{"formula": "tetragonal CoPt2Cu5", "sg": "No. 139", "xc": "EAM (force field)", "remark": "without LO-TO splitting", "highest zone-center phonon frequency [cm-1]": 283}
{"formula": "monoclinic Ni3Ag2Al", "sg": "No. 12", "xc": "PBEsol", "remark": "without LO-TO splitting", "highest zone-center phonon frequency [cm-1]": 277}
{"formula": "cubic Co7Ni", "sg": "No. 225", "xc": "SevenNet-0 (machine-learned potential)", "remark": "without LO-TO splitting", "highest zone-center phonon frequency [cm-1]": 255}
{"formula": "trigonal SbAlB2P4", "sg": "No. 156", "xc": "PET-MAD-S 1.6 (machine-learned potential)", "remark": "without LO-TO splitting", "highest zone-center phonon frequency [cm-1]": 706}